We ran PBEsol on tetragonal FeGaNbNi(100) surface in I-4m2 (5.8 Å slab) and found that its electronic density of states near the Fermi level (within about 0.2 eV) is 0.995 states/eV per atom.
We ran optB88-vdW on a sheet of 1T'-WTe2 in P21/m (1 layer) and found that its electronic density of states near the Fermi level (within about 0.2 eV) is 0.154 states/eV per atom.
We ran PBEsol on Heusler GaRu2V(110) surface (4.2 Å slab) and found that its electronic density of states near the Fermi level (within about 0.2 eV) is 0.903 states/eV per atom.
When a sheet of TaNi2S3 in P21/m (2 layers) is calculated with LDA, the electronic density of states near the Fermi level (within about 0.2 eV) is 0.673 states/eV per atom.
We ran HSE12s on the (11-20) surface of Nb4CuGaC2 in P-6m2 (4.7 Å film) and found that its electronic density of states near the Fermi level (within about 0.2 eV) is 0.394 states/eV per atom.
We ran HSE06 on a (10-10) film of BaGa5 (about 8 Å thick, with Al for the outermost Ga) (remark: doubtful) and found that its electronic density of states near the Fermi level (within about 0.2 eV) is 0.219 states/eV per atom.
We ran r²SCAN+SOC on hexagonal GaSn2Y6 in P-62m and found that its electronic density of states near the Fermi level (within about 0.2 eV) is 1.349 states/eV per atom.
When tetragonal GaMnSi(101) surface in I4/mmm (8.7 Å slab) is calculated with LDA, the electronic density of states near the Fermi level (within about 0.2 eV) is 0.562 states/eV per atom, the spin polarization P close to the Fermi level is 10.79 % and the maximum atom-resolved spin moment is 3.910 μB.
We ran HSE03 on the (010) surface of Sc3As2S in Immm (5.3 Å film) and found that its electronic density of states near the Fermi level (within about 0.2 eV) is 0.318 states/eV per atom.
We ran HSE12s on tetragonal CuIn2Pd3(110) surface in P4/mmm (9.2 Å slab) and found that its electronic density of states near the Fermi level (within about 0.2 eV) is 0.366 states/eV per atom.
We ran PBEsol on tetragonal C3Nb2Ta(100) surface in P4/nmm (9.4 Å slab) and found that its electronic density of states near the Fermi level (within about 0.2 eV) is 0.367 states/eV per atom.
When rhombohedral Ga4IrRh2Sr(10-10) surface in R-3m (6.1 Å slab) is calculated with PBEsol, the electronic density of states near the Fermi level (within about 0.2 eV) is 0.620 states/eV per atom.